Crystal & Case & Functional & Remark & Surface formation energy (mean of both faces, relative to the crystal and free H2O at 0 K) [J m-2] & Total-energy change on adsorption per H2O added to the pristine slab (negative if stabilizing) [eV] \\
\hline
free-standing Hf0.5Zr0.5O2 slab (parent phase: monoclinic P21/c, orientation: (-111), cation layers: 5) & Hf/Zr alternating plane by plane, after adsorption of 6 H2O per side per 44 Å² cell & one-shot HSE06 on r2SCAN+rVV10 orbitals and geometries & the same calculation in r2SCAN+rVV10 missed its lab check & -0.7 & -0.806 \\